Simulation summary

ordered GaTe0.5Se0.5 (P63mc) / LDA / atomic volume: 26.2 Å³ per atom